Computed values

At the r2SCAN meta-GGA level, TaW2Mo (space group F-43m, No. 216) shows a N(E_F) including spin-orbit coupling of 0.45 per eV per atom.
At the r2SCAN meta-GGA level, SrLa3O4Se3 (space group Amm2, No. 38) shows an optical absorption per unit volume of a small spherical particle in water between 400 and 700 nm of 20 μm²/μm³ and an optical absorption per unit volume of a small spherical particle in water between 700 and 1350 nm of 2.3 μm²/μm³.